Calculated properties

## MgIn₂S₄ in R3̄m
r2SCAN+rVV10 results
conduction-band effective mass parallel to the ab plane: 0.20 m0
conduction-band effective mass along c: 0.24 m0

## Li2Mo3S4 in P1
DFT (r2SCAN) results
effective electron mass along a direction 20° from [010]: 1.1 m0
electron effective mass at 21° from the a axis: 1.1 m0
effective electron mass at 22° to the [111] direction: 1.8 m0

## Na₄EuSi₂Se₆ in C2
r2SCAN+rVV10 results
electron effective mass at 4° from the a axis: 0.44 m0
electron effective mass along b: 0.49 m0
electron effective mass at 4° from c*: 4.8 m0

## CoPO₄ in Pna2₁
r2SCAN+U results
electron m* (∥ a): 7.2 m0
conduction-band effective mass along c: 12 m0

## β-K2SO4-type Cs₂SeO₄ in Pnma
DFT (r2SCAN) results
electron m* (∥ a): 0.51 m0
conduction-band effective mass along c: 0.54 m0
electron effective mass along b: 0.55 m0

## RbNaNpBr₆ in P3̄1c
r2SCAN+rVV10 results
conduction-band effective mass parallel to the ab plane: 36 m0
conduction-band effective mass along c: 22 m0

## Na₂CoSi₄O₁₀ in P1̄
r2SCAN+U results
effective electron mass at 15° to the [110] direction: 1.8 m0
effective electron mass at 24° to the [101] direction: 2.2 m0
effective electron mass at 9° to the [011] direction: 2.8 m0

## Tl₃La₂NdTe₆ in C2/m
r2SCAN+rVV10 results
electron m* (∥ a): 0.51 m0
electron effective mass along b: 0.56 m0
effective electron mass along c*: 2.1 m0